We ran r2SCAN meta-GGA on ordered Zr0.25Ti0.75O2 in Cm (pressure: 20 GPa) and found that its harmonic average of the effective mass of holes over crystal directions is 0.845 m_e. We ran DFT (PBEsol) on cubic lanthanum aluminate (+1.12% [001]/[110] shear strain) and found that its harmonic average of the effective mass of holes over crystal directions is 0.883 m_e, its strain energy per atom is 0.659 meV/atom and its shearing stress is 1.791 GPa.